DFT results

Q: What does r²SCAN+rVV10//rev-vdW-DF2 give for CH₃C(O)CC(CH₃)O adsorbed on O-precovered Mo(110) with 11.4 O atoms per nm² (1.75 nm² of surface per periodic cell) (remark: the same calculation in rev-vdW-DF2 missed its lab check on clean surfaces; the layer has a lower arrangement that the search missed; the clean surface's cell may differ in width)?
A: The E_ads − E_ads(clean surface), positive if weaker is 1.29 eV.

Task: estimate the rev-vdW-DF2 result for Ru(acac)3* on Ru(10-15) with 10.6 B* per nm² (1.69 nm² cell, acac: acetylacetonate) (remark: this method missed its lab check on clean surfaces; the surface itself rearranges; the program warned about an electronic state; the search may have missed a lower arrangement of the layer; the clean surface was searched harder than the layer; it binds differently on the clean surface).
Answer: E_ads − E_ads(clean surface), positive if weaker 2.42 eV